Simulation summary

crystal	symmetry	case	method	volume [A^3/atom]
TaSn3Se8	P2/m	+0.5% biaxial strain in the (010) plane	r2SCAN+D3(BJ)	26.0